DFT results

1. bare monoclinic HfO2(-111), surface Hf atom (bonded to 5 O, and to 2 F of the adsorbate; 0.8 Å below the adsorbate-free surface's top heavy atom) beside reacted WF6 (split into F5W (on Hf and O) and F (on Hf)), coverage 0.76 per nm²: PBEsol ΔSCF on r²SCAN+rVV10 geometries (remark: its lab check passed, but had no case like this; its calibration, in a metal, may not carry over; other products may be lower; less sure for a transition metal in a compound) core-level Hf 4f7/2 binding energy (from the vacuum level of the adsorbate-free surface, calibrated to one measured line) 21.78 eV
2. (101) surface of α-cristobalite SiO2 with a single-silanol density of 4.9 nm⁻², Hf atom (in Cl3GaHHfO2; bonded to O and 3 Cl, and to O of the surface) of the adsorbed product of the step Ga-O-H* + HfCl4 → Ga-O-HfCl3* + HCl (earlier: GaMe3 binds at O-H and loses Me as CH4, then H2O replaces the grafted group's Me with OH, releasing CH4 (twice)), coverage 0.61 per nm²: PBEsol ΔSCF on r²SCAN+rVV10 geometries (remark: its lab check passed, but had no case like this; its calibration, in a metal, may not carry over; the product may have lower forms; less sure for a transition metal in a compound) core-level Hf 4f7/2 binding energy (from the vacuum level of the adsorbate-free surface, calibrated to one measured line) 22.24 eV